[HSE06+D3(BJ)] Pt2PdTe4Se2 (Cm): heat of formation = -0.46 eV atom⁻¹
[HSE06] Li2Ba2ThS5 (C2/m): heat of formation = -2.05 eV atom⁻¹
[PET-MAD-S 1.6 (machine-learned potential)] TiCuAg3Al (Amm2): heat of formation = 0.00 eV atom⁻¹
[r2SCAN+D3(BJ)] In3Ga5Se4S4 (Pm): heat of formation = -0.72 eV atom⁻¹
[HSE06] β-ZnP2 (P21/c): heat of formation = -0.33 eV atom⁻¹ [expt.: ZnP2 (phase not stated): formation enthalpy = -101.7 kJ/mol (298 K)]
[BEEF-vdW] La3Cu (Imm2) (remark: doubtful: it includes the strain energy of another functional's geometry): heat of formation = -0.05 eV atom⁻¹
[LDA] ordered AlAs0.25P0.75 (Pm-3m): heat of formation = -0.34 eV atom⁻¹
[r2SCAN+D3(BJ)-ATM] CaYCu2Ga4 (Amm2): heat of formation = -0.51 eV atom⁻¹
[optPBE-vdW] Fe4Co3 (I4/mmm) (remark: doubtful: it includes the strain energy of another functional's geometry): heat of formation = -0.04 eV atom⁻¹
[HSE06] HfPtGe (Pnma): heat of formation = -1.07 eV atom⁻¹
[r2SCAN] strontium metavanadate (C2/m): heat of formation = -2.79 eV atom⁻¹
[r2SCAN+rVV10] La2Ti2SiO9 (C2/m) (remark: doubtful: it includes the strain energy of another functional's geometry): heat of formation = -3.58 eV atom⁻¹
[r2SCAN] Zr3Ti2NbN6 (P3m1): heat of formation = -1.77 eV atom⁻¹
[r2SCAN+D3(BJ)-ATM] Ga5Al2Sb7 (I-4m2): heat of formation = -0.21 eV atom⁻¹
[PET-OMAD-S (machine-learned potential)] CaCuPd3Zn2 (Fmm2): heat of formation = -0.45 eV atom⁻¹
[LDA] ordered AlSi0.5Ge0.5O3 (P31m): heat of formation = -2.80 eV atom⁻¹
[HSE06] MgZrRh (Pnma) (remark: doubtful: it includes the strain energy of another functional's geometry): heat of formation = -0.67 eV atom⁻¹
[r2SCAN] Cd5Pb3S2Se2Te4 (Fmmm): heat of formation = -0.45 eV atom⁻¹
[rev-vdW-DF2] Hf2TiSi2 (C2/m) (remark: doubtful: it includes the strain energy of another functional's geometry): heat of formation = -0.68 eV atom⁻¹
[PBEsol] SrRhSn (P4/nmm): heat of formation = -0.63 eV atom⁻¹
[PBEsol] Ba3SrBi2S (Immm): heat of formation = -1.23 eV atom⁻¹
[HSE06] Hf2TiAl3 (P63/mmc) (remark: doubtful: it includes the strain energy of another functional's geometry): heat of formation = -0.42 eV atom⁻¹
[r2SCAN+D3(BJ)] Pd4AgSn (C2/m): heat of formation = -0.33 eV atom⁻¹
[r2SCAN+D3(BJ)] ordered Hf0.5Zr0.5STe (Cm), 2D sheet, 1L: heat of formation = -1.37 eV atom⁻¹